Relaxed structures from a DFT study of the aqueous cleavage of the Ge-Ge bond of Ge(OH)-Ge at a corner of a ten-atom cage cut from germanium and capped with H, as on a (111) face (a cluster model of germanium) by water; 3 further explicit waters

They can include metastable forms and fragments. Learned potentials proposed many of the starting structures.

The reactants' complex (10 Ge, 24 H and 5 O atoms, singlet), relaxed in B3LYP-D4 in a continuum of water:
39
pbc="F F F"
O -0.884 2.504 -0.204
Ge -0.452 0.689 -0.206
Ge 0.604 0.096 1.918
Ge 1.196 -2.273 1.809
Ge 2.743 -2.631 -0.047
Ge 1.691 -1.983 -2.153
Ge -0.33 -3.311 -2.491
Ge -1.888 -2.965 -0.644
Ge -0.819 -3.606 1.455
Ge -2.501 -0.602 -0.547
Ge 1.102 0.386 -2.064
O -2.823 2.984 -2.076
O 1.436 3.908 -0.369
O -1.293 3.306 2.396
O 1.396 3.949 2.389
H -1.146 2.789 0.708
H 1.865 0.961 2.152
H -0.368 0.372 3.092
H 1.874 -2.691 3.142
H 4.04 -1.814 0.176
H 3.156 -4.122 -0.104
H 2.678 -2.222 -3.327
H 0.043 -4.812 -2.589
H -1.002 -2.928 -3.834
H -3.164 -3.821 -0.867
H -0.451 -5.111 1.42
H -1.802 -3.412 2.637
H -3.497 -0.33 0.607
H -3.192 -0.162 -1.862
H 0.446 0.849 -3.386
H 2.361 1.261 -1.842
H -2.131 2.836 -1.385
H -3.173 2.097 -2.249
H 2.083 3.292 -0.746
H 0.578 3.408 -0.396
H -0.338 3.549 2.487
H -1.383 2.482 2.901
H 1.833 3.136 2.689
H 1.513 3.942 1.407

The products' complex (10 Ge, 24 H and 5 O atoms, singlet), relaxed in B3LYP-D4 in a continuum of water:
39
pbc="F F F"
O 1.758 -0.424 -2.466
Ge 0.06 -0.411 -1.694
Ge -0.279 -2.629 -0.717
Ge 0.443 -2.687 1.616
Ge 2.05 -0.907 2.062
Ge 1.01 1.288 1.836
Ge -0.849 1.449 3.408
Ge -2.506 -0.282 2.944
Ge -1.47 -2.484 3.118
Ge -3.538 -0.004 0.757
Ge 0.15 1.675 -0.418
O -0.68 2.3 -4.097
O 1.999 1.699 -4.191
O 3.795 0.835 -1.083
O -1.069 -0.28 -3.117
H 1.99 -1.285 -2.85
H 0.563 -3.603 -1.576
H -1.763 -3.021 -0.873
H 1.127 -4.06 1.854
H 2.589 -1.058 3.507
H 3.273 -1.047 1.121
H 2.058 2.388 2.15
H -1.504 2.849 3.312
H -0.336 1.287 4.86
H -3.64 -0.184 4
H -0.997 -2.72 4.574
H -2.505 -3.591 2.796
H -4.034 1.444 0.547
H -4.752 -0.949 0.615
H 1.046 2.657 -1.205
H -1.271 2.275 -0.367
H -0.833 2.902 -3.353
H 0.303 2.188 -4.132
H 1.975 0.919 -3.584
H 2.571 2.343 -3.747
H 3.073 0.358 -1.553
H 3.766 0.476 -0.183
H -1.023 0.631 -3.495
H -2.552 -0.336 -0.376

An intermediate (10 Ge, 24 H and 5 O atoms, singlet), relaxed in B3LYP-D4 in a continuum of water:
39
pbc="F F F"
O -2.394 1.715 0.489
Ge -0.587 1.076 0.304
Ge -1.27 -1.109 1.586
Ge 0.561 -2.68 2.059
Ge 1.642 -3.39 -0.012
Ge 2.212 -1.387 -1.285
Ge 3.795 -0.016 -0.03
Ge 2.941 0.477 2.204
Ge 2.312 -1.58 3.357
Ge 0.965 1.903 2.021
Ge 0.142 -0.15 -1.706
O -3.64 1.738 -1.673
O -3.721 -0.793 -2.331
O -1.8 2.938 -2.934
O -0.373 2.794 -0.802
H -2.883 1.19 1.142
H -2.338 -1.981 0.839
H -1.949 -0.881 2.982
H 0.086 -3.945 2.834
H 2.917 -4.223 0.279
H 0.709 -4.29 -0.862
H 2.845 -1.773 -2.65
H 4.07 1.306 -0.791
H 5.154 -0.754 0.074
H 4.033 1.235 3.009
H 1.827 -1.234 4.789
H 3.549 -2.5 3.521
H 0.223 1.903 3.385
H 1.385 3.372 1.752
H 0.29 0.743 -2.964
H -0.939 -1.211 -2.06
H -2.95 2.209 -2.291
H -3.154 1.722 -0.729
H -4.04 -0.973 -3.23
H -2.789 -1.076 -2.333
H -1.181 2.906 -2.113
H -1.373 2.372 -3.596
H -0.574 3.572 -0.26
H -3.704 0.774 -1.972

An intermediate (10 Ge, 24 H and 5 O atoms, singlet), relaxed in B3LYP-D4 in a continuum of water:
39
pbc="F F F"
O 1.816 3.066 -0.229
Ge 0.527 1.764 -0.037
Ge 1.604 -0.182 -1.077
Ge 0.12 -1.462 -2.529
Ge -1.497 0.016 -3.6
Ge -2.975 0.973 -1.909
Ge -3.978 -0.757 -0.503
Ge -2.384 -2.281 0.571
Ge -1.04 -3.194 -1.26
Ge -1.078 -1.185 2.402
Ge -1.693 2.618 -0.639
O 2.669 -1.637 2.773
O 2.801 0.969 2.706
O 4.137 2.058 0.79
O 0.553 1.61 1.817
H 1.521 3.935 0.088
H 2.188 -1.055 0.054
H 2.794 0.397 -1.879
H 1.023 -2.108 -3.616
H -2.328 -0.79 -4.63
H -0.778 1.141 -4.386
H -4.105 1.771 -2.619
H -4.982 -1.519 -1.413
H -4.855 -0.032 0.556
H -3.291 -3.488 0.991
H 0.026 -4.187 -0.718
H -1.898 -4.008 -2.267
H -0.007 -2.383 2.501
H -2.002 -1.765 3.568
H -2.382 3.04 0.678
H -1.453 3.896 -1.478
H 1.717 -1.854 2.69
H 3.076 -2.036 1.987
H 2.815 -0.047 2.7
H 3.431 1.332 1.987
H 4.746 2.75 1.09
H 3.368 2.533 0.381
H -0.044 0.852 2.089
H 1.838 1.248 2.368

An intermediate (10 Ge, 24 H and 5 O atoms, singlet), relaxed in B3LYP-D4 in a continuum of water:
39
pbc="F F F"
O 1.793 3.128 -0.22
Ge 0.567 1.776 -0.118
Ge 1.702 -0.138 -1.152
Ge 0.163 -1.456 -2.509
Ge -1.447 0.039 -3.571
Ge -2.962 0.962 -1.895
Ge -3.995 -0.798 -0.553
Ge -2.383 -2.241 0.596
Ge -0.953 -3.161 -1.166
Ge -1.14 -1.075 2.411
Ge -1.728 2.552 -0.512
O 2.565 -1.847 2.692
O 2.885 0.898 2.687
O 4.223 2.121 0.637
O 0.608 1.532 1.801
H 1.456 3.974 0.117
H 2.356 -0.947 -0.015
H 2.827 0.49 -2.006
H 1.032 -2.132 -3.605
H -2.265 -0.746 -4.626
H -0.714 1.178 -4.323
H -4.063 1.795 -2.607
H -4.912 -1.603 -1.513
H -4.951 -0.11 0.459
H -3.247 -3.469 1.04
H 0.146 -4.077 -0.562
H -1.756 -4.057 -2.148
H -0.23 -2.344 2.775
H -2.227 -1.351 3.54
H -2.35 2.78 0.882
H -1.574 3.926 -1.205
H 1.594 -1.959 2.715
H 2.827 -2.226 1.838
H 2.881 -0.089 2.638
H 3.487 1.232 1.975
H 4.826 2.816 0.941
H 3.42 2.596 0.314
H -0.015 0.751 2.068
H 1.555 1.281 2.18

A reactant or product on its own (10 Ge, 18 H and 2 O atoms, singlet), relaxed in B3LYP-D4 in a continuum of water:
30
pbc="F F F"
O -2.011 2.04 2.939
Ge -0.627 0.953 2.393
O 0.188 0.665 4.007
Ge -1.478 -1.27 1.808
Ge 0.154 -2.514 0.48
Ge -0.554 -2.539 -1.854
Ge -0.567 -0.28 -2.775
Ge -2.231 1.124 -1.683
Ge 1.672 0.67 -2.596
Ge 2.401 0.731 -0.27
Ge 2.364 -1.504 0.709
Ge 0.941 2.226 0.998
H -2.555 2.316 2.183
H 0.772 1.402 4.248
H -1.775 -1.99 3.146
H -2.816 -1.111 1.056
H 0.197 -3.969 1.018
H -1.963 -3.173 -1.963
H 0.407 -3.425 -2.685
H -0.959 -0.355 -4.276
H -3.642 0.511 -1.828
H -1.944 1.289 -0.181
H -2.256 2.534 -2.315
H 1.699 2.101 -3.188
H 2.657 -0.184 -3.433
H 3.843 1.3 -0.199
H 3.419 -2.396 0.009
H 2.755 -1.43 2.206
H 0.15 3.174 0.071
H 1.761 3.105 1.974
